Simulation summary

| compound | case | functional | remark | Al-I distance in the transition state (breaking bond) [Å] | net Bader charge on the adsorbate in the transition state [e] | zero-point correction to the forward barrier [eV] |
|---|---|---|---|---|---|---|
| reaction AlI3* → AlI2* + I* on Al-terminated γ-TiAl(110) precovered with 3.7 CH3CH(CH3)O per nm² | periodic surface cell of 1.37 square nanometres | rev-vdW-DF2 | the saddle has no imaginary mode on a rigid slab; the layer rearranges into a higher form than its reference, and a lower one may exist; the search may have missed a lower arrangement of the layer; the barrier may be too low, as DFT didn't follow the whole path; an earlier saddle may be higher | 4.23 | -1.68 | -0.01 |